Relaxed structures from a DFT study of Zr on Hf's site next to a vacancy of O in HfO2 (P21/c); on the O site with 4 Hf at 2.14 to 2.25 Å

They can include metastable forms, forms that only their symmetry keeps from distorting, and reference structures, such as a clean host or a free molecule. Many lattices were held, and may come from another functional. Learned potentials proposed many of the starting structures, and made any amorphous part.

A supercell with the defect (47 Hf, 95 O and 1 Zr atoms, charge -2), relaxed in r2SCAN:
143
Lattice="-4.2489 10.3633 -5.2169 4.2489 10.3633 5.2169 11.0918 -5.1816 -5.2374" pbc="T T T"
Zr 7.627 5.518 -8.834
O 6.631 3.793 -7.719
O 6.617 9.115 -7.709
O 8.475 0.855 -7.036
O 3.356 6.049 -7.021
O 8.446 5.997 -6.95
O 8.486 11.242 -7.045
Hf 5.095 4.982 -6.757
Hf 5.063 10.146 -6.743
Hf 7.289 7.574 -6.424
Hf 7.295 2.365 -6.329
Hf 2.174 7.552 -6.305
O 3.921 3.41 -6.053
O 9.043 8.635 -6.068
O 9.05 -1.732 -6.032
O 9.024 3.432 -6.036
O -1.211 8.648 -6.025
O 3.865 8.662 -6.012
O 10.809 -3.909 -5.361
O 5.735 1.249 -5.351
O 10.857 6.435 -5.351
O 5.731 6.469 -5.399
O 0.648 11.621 -5.351
O 10.843 11.608 -5.353
O 10.846 1.247 -5.345
O 0.616 6.43 -5.333
O 5.725 11.642 -5.343
O 6.226 3.935 -5.118
O 1.1 9.109 -5.107
O 6.198 9.13 -5.119
O -2.083 12.063 -4.492
O 8.047 1.715 -4.422
O 2.931 6.904 -4.418
O 8.056 6.895 -4.427
O 2.939 12.089 -4.419
O 8.051 12.068 -4.438
Hf 4.656 2.806 -4.152
Hf 4.658 7.996 -4.158
Hf 9.754 7.972 -4.162
Hf -0.463 13.167 -4.158
Hf 9.864 -2.442 -4.066
Hf 9.763 2.806 -4.146
Hf -0.484 8.019 -4.115
Hf 4.654 13.176 -4.142
Hf 9.77 13.184 -4.145
Hf 6.893 0.202 -3.706
Hf 11.978 0.213 -3.715
Hf 1.747 5.403 -3.7
Hf 6.887 5.415 -3.739
Hf 11.983 5.399 -3.715
Hf 1.753 10.584 -3.701
Hf 6.871 10.579 -3.719
Hf 11.981 10.571 -3.716
Hf 6.876 15.769 -3.708
O 8.583 -0.888 -3.408
O 3.481 4.323 -3.447
O 8.589 4.308 -3.427
O -1.612 9.498 -3.384
O 3.479 9.498 -3.422
O 8.588 9.484 -3.438
O 8.548 14.64 -3.42
O 3.47 14.68 -3.422
O 5.311 6.517 -2.757
O 5.298 1.331 -2.742
O 10.413 1.358 -2.736
O 0.184 6.525 -2.718
O 10.417 6.513 -2.741
O 0.192 11.706 -2.721
O 5.304 11.694 -2.736
O 10.408 11.671 -2.749
O 5.289 16.881 -2.729
O 5.782 -1.336 -2.503
O 5.795 3.849 -2.519
O 0.682 3.851 -2.501
O 10.905 3.859 -2.513
O 0.719 9.03 -2.492
O 5.789 9.024 -2.508
O 10.908 9.019 -2.511
O 0.688 14.222 -2.496
O 5.776 14.206 -2.5
O 2.513 0.874 -1.839
O 7.607 0.891 -1.82
O 12.731 6.049 -1.828
O 2.509 6.06 -1.817
O 7.614 6.052 -1.82
O 2.513 11.245 -1.812
O 7.609 11.211 -1.817
O 2.497 16.423 -1.806
Hf 4.218 -0.211 -1.53
Hf -0.894 4.943 -1.504
Hf 4.233 4.97 -1.549
Hf 9.342 4.975 -1.537
Hf -0.913 10.134 -1.538
Hf 4.223 10.147 -1.534
Hf 9.343 10.139 -1.545
Hf -0.891 15.325 -1.528
Hf 4.213 15.331 -1.526
Hf 1.337 2.367 -1.066
Hf 6.435 2.387 -1.106
Hf 11.545 2.375 -1.106
Hf 1.319 7.555 -1.091
Hf 6.441 7.555 -1.106
Hf 11.593 7.557 -1.079
Hf 1.319 12.738 -1.092
Hf 6.446 12.735 -1.102
Hf 1.308 17.939 -1.076
O 3.069 3.47 -0.85
O 8.156 3.474 -0.815
O 13.236 3.478 -0.818
O 3.044 8.648 -0.812
O 8.157 8.639 -0.821
O 3.043 13.827 -0.806
O 4.87 6.445 -0.132
O 9.98 6.445 -0.128
O 4.866 11.617 -0.119
O 0.293 3.921 0.116
O 5.373 3.94 0.094
O 10.465 3.934 0.099
O 0.243 9.1 0.115
O 5.36 9.105 0.097
O 10.471 9.104 0.099
O 0.252 14.282 0.113
O 5.361 14.284 0.108
O 0.205 19.455 0.082
O 2.071 6.904 0.799
O 7.184 6.9 0.79
O 12.312 6.878 0.796
O 2.079 12.078 0.8
O 7.182 12.083 0.795
O 2.06 17.264 0.809
Hf 3.787 7.994 1.079
Hf 8.906 7.987 1.074
Hf 3.795 13.168 1.089
Hf 6.001 5.403 1.517
Hf 6.005 10.581 1.511
O 2.62 4.322 1.788
O 2.611 9.487 1.804
O 7.723 9.486 1.788
O 2.616 14.669 1.802
O 4.435 6.527 2.487
O 4.441 11.696 2.494
O 4.936 9.036 2.704
Hf 3.366 10.141 3.713
